Calculated properties

When a neutral sulfur vacancy (site 4 of 4) in monoclinic Y5S7 (C2/m) (in the sulfur-rich limit, using a cell of 36 atoms) is calculated with r2SCAN+rVV10, the defect formation energy is 5.1 eV.

We ran LDA on a (11-20)-oriented trigonal MnNi3Ga2 surface (P-3m1) (slab thickness = 8.1 Å) (remark: doubtful: it includes the strain energy of another functional's geometry) and found that its γ_surf is 2.1 J/m².

When the (0001) surface of Li2NiO2 (P-3m1) (14.8 Å film) is calculated with PBEsol, the magnetic moment per atom is 0.4 Bohr magnetons per atom.

When a gold atom occupying a cobalt lattice site (site 3 of 3) in tetragonal Mn2Fe9Co5 (P4/mmm) (1/10 substitution) is calculated with PBEsol, the lattice parameter a is 5.658 Å, the c-axis length is 5.597 Å, the average distance from the dopant site to its 8 nearest neighbors is 2.538 Å and the ΔV_atom/V_atom is 2.216 %.

When a (001)-oriented monoclinic Ir2PtGe4 surface (C2/m) (slab thickness = 11.3 Å) is calculated with PBEsol, the DOS near EF (about ±0.2 eV) is 0.480 states/eV per atom.

We ran PET-OMAD-S (machine-learned potential) on a (010)-oriented orthorhombic SrZrSe3 surface (Pnma) (slab thickness = 3.9 Å) and found that its γ_surf is 0.4 J/m².

We ran r2SCAN on a (100)-oriented orthorhombic TiCo2NiSi2 surface (Pmn21) (slab thickness = 3.6 Å) and found that its valence band maximum below the vacuum level is 3.9 eV.

When Rb2LiAlH6 (Fm-3m) is calculated with B1WC, the computed maximum gap around the Fermi energy is 3.216 eV and the computed energy gap between occupied and unoccupied states is 3.216 eV.

We ran rev-vdW-DF2 on an antimony atom occupying a tellurium lattice site (site 2 of 2) in monoclinic Pt2SSe2Te (Pm) (1/4 substitution) (remark: doubtful: it includes the strain energy of another functional's geometry) and found that its substitution energy E_sub is 0.3 eV.

We ran HSE06 on a neutral zinc vacancy in hexagonal La6RhZn2 (P-62m) (27-atom host supercell) and found that its DOS near EF (about ±0.4 eV) is 1.018 states/eV per atom.

We ran MACE-MPA-0 (machine-learned potential) on tetragonal Ti2TaRh3 (P4/mmm) and found that its lowest ω_opt(Γ) (< 0 if imaginary) is 60.33 cm^-1.

When an arsenic atom occupying a tellurium lattice site (site 2 of 3) in monoclinic TaTe2 (C2/m) (1/18 substitution) is calculated with HSE06+D3(BJ) (remark: doubtful: the cells may differ in a second way, such as a distortion that only some of them made, so their differences needn't come from the stated change), the substitution energy E_sub is 0.8 eV.

We ran r2SCAN+rVV10 on Pb substituting for P (4-fold site) in MgP4 (P-1) (1 in 24) and found that its computed energy gap between occupied and unoccupied states is 0.040 eV.

We ran r2SCAN on a neutral vanadium vacancy in monoclinic SrAlVO5 (C2/c) (32-atom host supercell) and found that its net μ_spin per cell is 1 μB and its maximum site-projected spin moment is 0.431 μB.

When a (11-20)-oriented hexagonal CaLaPt4In2 surface (P-6m2) (slab thickness = 9.2 Å) is calculated with PBEsol, the γ_surf is 1.1 J/m².

We ran N12 on rhombohedral Nb7Pt (R-3m) and found that its DOS near EF (about ±0.4 eV) is 0.865 states/eV per atom.